With r²SCAN, we obtain for an In atom (neighbours O at 2.12, 2.13, 2.14, 2.17 and 2.20 Å; nearest metal Zn at 3.12 Å; 5.33 Å from the defect) at an O vacancy (charge +1; the missing O was bonded to 1 Ga and 2 Zn; nearest metals Ga at 1.9 Å, Zn at 2.3 Å, Zn at 2.3 Å, Zn at 3.1 Å and In at 3.7 Å) in amorphous InGaZnO₄ with a low mass density of 5.24 g cm⁻³ (remark: not checked against measurements; a learned potential made the glass; this method's Ga and In couplings were 30 to 70% too small in two measured radicals; the isotropic part lacks core polarization; this form is never the stable one in HSE06) a Fermi contact term for ¹¹⁵In of 157 MHz, a principal value of A(¹¹⁵In) with the smallest magnitude of 155 MHz, a middle eigenvalue of the In-115 hyperfine matrix (ordered by magnitude) of 155 MHz and a ¹¹⁵In hyperfine interaction along the principal axis of strongest coupling of 161 MHz.